DFT results

r²SCAN predicts that a neutral Ga vacancy defect (site 3 of 3) in Y2IrPd3Ga4 in P-4m2, tetragonal (calculated in a cell of 30 atoms) has a D(E) averaged from about 0.4 eV below to about 0.4 eV above E_F of 0.506 states/eV per atom.
r2SCAN+D3(BJ)-ATM predicts that Ta2NbV3N6 in P-6 has a D(E) averaged from about 0.4 eV below to about 0.4 eV above E_F of 0.241 states/eV per atom.
GGA-PBEsol predicts that Fe2Pt2Ni7 in C2/m, monoclinic has a D(E) averaged from about 0.4 eV below to about 0.4 eV above E_F of 1.222 states/eV per atom, a spin polarization around the Fermi energy of -44.16 % and a maximum atom-resolved spin moment of 2.695 μ_B.
WC gives CoPd in P3m1 a D(E) averaged from about 0.4 eV below to about 0.4 eV above E_F of 1.053 states/eV per atom, a spin polarization around the Fermi energy of -50.10 % and a maximum atom-resolved spin moment of 1.866 μ_B. In the lab, CoPd (phase not stated) shows an ordered moment of 2 μB (for Co, neutron diffraction).
r2SCAN+SOC predicts that La2YSb2 in P4/mbm has a D(E) averaged from about 0.4 eV below to about 0.4 eV above E_F of 0.833 states/eV per atom.
OFR2 predicts that a Ga dopant on an Al site in TiAlN2 in I-42d, tetragonal (1 out of 8) has a D(E) averaged from about 0.4 eV below to about 0.4 eV above E_F of 0.528 states/eV per atom.
r2SCAN+SOC gives Ru substituting for Nb in Hf2ZrNbN4 in Pmm2 (1 in 4) a D(E) averaged from about 0.4 eV below to about 0.4 eV above E_F of 0.301 states/eV per atom.
LDA gives Ga4NP2Sb in P3m1, trigonal a D(E) averaged from about 0.4 eV below to about 0.4 eV above E_F of 0.124 states/eV per atom.
r2SCAN+rVV10 gives Ge substituting for S in 2H-NbS2 in P63/mmc (1 in 16) a D(E) averaged from about 0.4 eV below to about 0.4 eV above E_F of 0.493 states/eV per atom.
HSE gives a neutral In vacancy in SrLaAuIn in F-43m (32-atom cell) a D(E) averaged from about 0.4 eV below to about 0.4 eV above E_F of 0.500 states/eV per atom.
GGA-PBEsol gives a neutral Nb-on-Al antisite in Nb2RhAl3 in P63/mmc, hexagonal (calculated in a cell of 36 atoms) a D(E) averaged from about 0.4 eV below to about 0.4 eV above E_F of 0.565 states/eV per atom.
HSE12 gives Au7CdInGa2 in C2, monoclinic a D(E) averaged from about 0.4 eV below to about 0.4 eV above E_F of 0.239 states/eV per atom.
GGA-PBEsol predicts that a Pb dopant on a Mg site in Mg2Sc2Au3Zn in P-4m2, tetragonal (1 out of 8) has a D(E) averaged from about 0.4 eV below to about 0.4 eV above E_F of 0.464 states/eV per atom.
r2SCAN+SOC gives a neutral Y vacancy defect (next to 6 Al and 1 Pt) in Y4PtAl3 in Pmm2, orthorhombic (calculated in a cell of 32 atoms) a D(E) averaged from about 0.4 eV below to about 0.4 eV above E_F of 0.756 states/eV per atom.
r2SCAN+SOC gives neutral B at an interstitial site in Y3GeTe2 in P-3m1, trigonal (calculated in a cell of 24 atoms) a D(E) averaged from about 0.4 eV below to about 0.4 eV above E_F of 0.351 states/eV per atom.
optPBE-vdW gives paramontroseite vanadium dioxide in Pnma, orthorhombic a D(E) averaged from about 0.4 eV below to about 0.4 eV above E_F of 0.523 states/eV per atom, a spin polarization around the Fermi energy of 89.88 % and a maximum atom-resolved spin moment of 1.027 μ_B.
LDA predicts that LaInAl in Pnma has a D(E) averaged from about 0.4 eV below to about 0.4 eV above E_F of 0.701 states/eV per atom.
r²SCAN gives a Mn dopant on a Mg site in MgTb in Pm-3m, cubic (x_Mn = 6.25%) a D(E) averaged from about 0.4 eV below to about 0.4 eV above E_F of 2.152 states/eV per atom, a spin polarization around the Fermi energy of -59.27 %, a total magnetization of the cell of 108.2 μ_B and a maximum atom-resolved spin moment of 6.195 μ_B.
optB88-vdW predicts that Ti2NbRu6Al3 in C2/m, monoclinic has a D(E) averaged from about 0.4 eV below to about 0.4 eV above E_F of 0.687 states/eV per atom.
r2SCAN+D3(BJ)-ATM predicts that La6CN2O3 in C2/m, monoclinic has a D(E) averaged from about 0.4 eV below to about 0.4 eV above E_F of 0.240 states/eV per atom.
r2SCAN+SOC gives Si substituting for C (next to 3 Ta and 3 Ti) in TiTa5Al2C4 in P-3m1 (6.25% Si) a D(E) averaged from about 0.4 eV below to about 0.4 eV above E_F of 0.244 states/eV per atom.
GGA-PBEsol gives Pd20Zn3Cd in I4/mmm, tetragonal a D(E) averaged from about 0.4 eV below to about 0.4 eV above E_F of 1.197 states/eV per atom and an energy of mixing ΔE_mix (reference states: Pd5Zn and Pd5Cd, both in space group P4/mmm) of 11.77 meV atom⁻¹.
GGA-PBEsol predicts that InGa7N7As in Pm, monoclinic has a D(E) averaged from about 0.4 eV below to about 0.4 eV above E_F of 0.074 states/eV per atom.
rMS-RPBEl gives a neutral Cu vacancy defect (site 1 of 3) in CoNiCu3Al5 in P4mm, tetragonal (calculated in a cell of 40 atoms) a D(E) averaged from about 0.4 eV below to about 0.4 eV above E_F of 0.231 states/eV per atom, a spin polarization around the Fermi energy of 8.88 %, a total magnetization of the cell of 2.255 μ_B and a maximum atom-resolved spin moment of 0.735 μ_B.
r2SCAN+SOC predicts that Pt3Cu2In in Cmmm, orthorhombic has a D(E) averaged from about 0.4 eV below to about 0.4 eV above E_F of 0.398 states/eV per atom.
GGA-PBEsol gives Pd8Al7Ir in P1, triclinic (dopants close together) (remark: doubtful: the average over energy may be far from the value at the Fermi level itself, and can even change the other way) a D(E) averaged from about 0.4 eV below to about 0.4 eV above E_F of 0.366 states/eV per atom.
GGA-PBEsol gives Pt5In2 in Cccm a D(E) averaged from about 0.4 eV below to about 0.4 eV above E_F of 0.518 states/eV per atom, a G_VRH of 56.79 GPa, a Hill-averaged Young's modulus of 155.3 GPa, a ν_H of 0.367, a polycrystalline longitudinal sound velocity of 3.990 km s⁻¹ and a polycrystalline transverse sound velocity of 1.827 km s⁻¹.
rMS-RPBEl gives Hf6Ga2N in Fm-3m, cubic a D(E) averaged from about 0.4 eV below to about 0.4 eV above E_F of 0.739 states/eV per atom.
HISS gives Ti3Ni13 in P-6m2, hexagonal a D(E) averaged from about 0.4 eV below to about 0.4 eV above E_F of 0.225 states/eV per atom, a spin polarization around the Fermi energy of -18.75 % and a maximum atom-resolved spin moment of 0.970 μ_B.
HISS predicts that a K dopant on a Sr site in Sr2PdAg in P4/mmm, tetragonal (1 out of 16) has a D(E) averaged from about 0.4 eV below to about 0.4 eV above E_F of 0.373 states/eV per atom.
vdW-DF-C09 predicts that a Mn dopant on a Co site (6-fold site) in Co2Al5 in P63/mmc, hexagonal (1 out of 8) has a D(E) averaged from about 0.4 eV below to about 0.4 eV above E_F of 0.398 states/eV per atom, a spin polarization around the Fermi energy of -8.20 %, a total magnetization of the cell of 1.14 μ_B and a maximum atom-resolved spin moment of 0.880 μ_B.
HISS gives a neutral Hf vacancy (site 1 of 2) in Hf4Nb2C3N3 in P2/m (24-atom cell) a D(E) averaged from about 0.4 eV below to about 0.4 eV above E_F of 0.213 states/eV per atom.